DFT results

compound, space group, system, method, remark, result, expt.
zinc-blende Si₀.₅Ge₀.₅, -, "(110) slab, 3.9 Å film with H-terminated surfaces", HSE06@PBE, -, calculated Eg^dir 2.858 eV, -
ordered Ga₀.₅Al₀.₅P₀.₅Sb₀.₅, -, "(112̄0) thin film, thickness ≈ 8 Å, indices referred to the ordered cell", DFT (PBE), -, EA 3.9 eV, -
rammelsbergite (As₂Ni), -, "(001) slab, film 8.9 angstroms in thickness", r2SCAN meta-GGA, -, calculated electronic band gap 0.0 eV, "bulk As2Ni (β, rammelsbergite, marcasite type, Pnnm): band gap = 0.05 eV (ceramic, approximate thermal gap from 400-500 K data, sintered sample, resistivity versus temperature)"
γ-BeLi₂O₄Si, -, "F_O center (site 1 of 2), 12.5% F doping", HSE06 hybrid DFT, -, calculated largest energy gap near the Fermi level 3.115 eV; calculated gap between the highest occupied and lowest unoccupied levels 2.225 eV; total magnetization of the cell 1 μB; maximum site-projected spin moment 0.278 μB, -
1T-HfSe₂, "P3̄m1, no. 164", "two-dimensional structure, 3-layer", PET-MAD-S 1.6+D3(BJ) (machine-learned potential), -, energy of cleavage 0.3 J/m^2, -
HfOS, "P2₁3, no. 198", "(001) slab, film 11.3 angstroms in thickness", PBE0@PBE, -, calculated electronic band gap 4.0 eV, -
ordered LiZnAs₀.₇₅P₀.₂₅, "P4̄3m, no. 215", -, DFT (PBE), -, polycrystalline longitudinal elastic wave velocity vl 5.094 km/s; transverse sound velocity vt of the polycrystalline aggregate 3.126 km/s; Debye temperature derived from elastic moduli 397.6 K, -
HgZnS2, P3m1, "Ag substituting for Hg (site 1 of 2), 1 in 8", HSE06 hybrid DFT, -, calculated largest energy gap near the Fermi level 1.147 eV; calculated gap between the highest occupied and lowest unoccupied levels 0.000 eV, -
Pd, -, -, DFT (PBEsol), doubtful, DOS near EF (about ±0.4 eV) 1.587 states/eV per atom, -
AlO₄Ta, "P2/c, no. 13", "Ta_Al (q = 0) center, vs. pure elements, 24 atoms/cell", r2SCAN meta-GGA, doubtful: it includes the strain energy of another functional's geometry, formation energy E_f 3.7 eV, -
CuF₆Sn, "P1̄, no. 2", "V_F (q = 0) center (site 3 of 3), 32 atoms per supercell", DFT (PBEsol), -, mean outward displacement of first-shell atoms from the defect site 0.051 Å; max. displacement of host atoms 0.612 Å, -
ordered Mg₀.₅Cd₀.₅S₀.₅Te₀.₃₇₅Se₀.₁₂₅, "Imm2, no. 44", -, PET-OMAD-S (machine-learned potential), -, ΔEf -0.8 eV atom⁻¹, -
Zn6S2Se3Te, P3m1, "Sb substituting for Se (site 1 of 3), 1 in 9", DFT (PBEsol), doubtful, total magnetization of the cell 0.250 μB; maximum site-projected spin moment 0.047 μB, -
Ba5Al9, R-3m, -, PET-MAD-S 1.6 (machine-learned potential), -, bulk modulus 38 GPa, -
Al₅As₃GaP₃, "Pmm2, no. 25", -, DFT (PBE), -, average distance d_avg from P to the 4 nearest atoms 2.404 Å, -
beta-NaFeO2-type MgN₂Si, -, "(100) slab, film 7.9 angstroms in thickness", AM05, -, EA 2.3 eV, -